First-principles data

crystal & symmetry & method & formation energy [eV per atom] & lab value \\
\hline
LiY$_{3}$SiSe$_{6}$S & P6$_{3}$ & r²SCAN+rVV10 & -1.7 & - \\
KBaScF$_{6}$ & F$\bar{4}$3m & DFT-r2SCAN & -3.9 & - \\
Li$_{2}$OsSi & P4/nmm & DFT-r2SCAN & -0.3 & - \\
AuZnGe & F$\bar{4}$3m & DFT (LDA) & -0.1 & - \\
Hg$_{3}$As$_{2}$O$_{6}$ & P312 & DFT-r2SCAN & -0.9 & - \\
Na$_{2}$TlYO$_{4}$ & P2/m & DFT-r2SCAN & -2.1 & - \\
La$_{3}$Ir$_{2}$HgC$_{2}$ & Pmmm & r²SCAN+rVV10 & -0.6 & - \\
Zn$_{5}$N$_{2}$Te$_{2}$ & C2 & DFT-r2SCAN & -0.2 & - \\
CdPdIr$_{2}$O$_{6}$ & Cmmm & DFT-r2SCAN & -0.9 & - \\
Pt$_{2}$CuAu & R$\bar{3}$m & DFT-r2SCAN & -0.1 & - \\
RbYO$_{2}$ & R$\bar{3}$m & DFT-r2SCAN & -3.0 & - \\
Li$_{3}$PdH$_{3}$ & P4/mmm & DFT-PBEsol & -0.4 & - \\
RbIF$_{2}$ & Pa$\bar{3}$ & r²SCAN+rVV10 & -2.0 & - \\
tetragonal CaLaTc4Si4 & P4/mmm, tetragonal & DFT-r2SCAN & -0.6 & - \\
CaPtSi & Pnma & r²SCAN+rVV10 & -1.0 & - \\
TiSe & P6$_{3}$/mmc & DFT-PBEsol & -1.2 & TiSe (phase not stated): formation enthalpy = -222 kJ/mol (298.15 K, provisional value, uncertainty 42 kJ/mol, phase homogeneity range uncertain, calorimetry) \\
BaCrS$_{2}$ & P4/nmm & r²SCAN+rVV10 & -1.7 & - \\
Ge$_{3}$Se$_{2}$Br$_{2}$ & P2$_{1}$ & r²SCAN+rVV10 & -0.3 & - \\
AsSBr & Ama2 & optB86b-vdW & -0.2 & - \\
Hg$_{3}$TaOF$_{5}$ & Cm & r²SCAN+rVV10 & -2.2 & - \\
orthorhombic Rb2MgGeCl6 & Pmc21, orthorhombic & r²SCAN+rVV10 & -1.9 & - \\
CuBC$_{4}$N$_{4}$ & P$\bar{4}$3m & r²SCAN+rVV10 & 0.2 & - \\
YPt$_{2}$Si$_{2}$ & P4/nmm & DFT-r2SCAN & -1.2 & - \\
K$_{2}$SrNb$_{2}$O$_{7}$ & I4/mmm & DFT-HSE06 & -2.7 & - \\
TiNb2Ge2 & P4/mbm & DFT-r2SCAN & -0.6 & - \\
ErGa4 & Cmmm & DFT-r2SCAN & -0.4 & - \\
GaAsP$_{2}$O$_{8}$ & P1 & DFT-r2SCAN & -2.1 & - \\
YSBr & Pmmn & DFT-r2SCAN & -2.3 & - \\
AgReO$_{4}$ & P$\bar{1}$ & DFT-r2SCAN & -1.4 & AgReO4 (I41/a): formation enthalpy = -176 kcal/mol (298 K) \\
CrSBr & P4$_{2}$/mmc & DFT-r2SCAN & -1.0 & - \\
Zr$_{3}$C$_{2}$N & I4/mmm & DFT-r2SCAN & -1.4 & - \\
tetragonal CsScI4 & I41/a, tetragonal & r²SCAN+rVV10 & -1.5 & - \\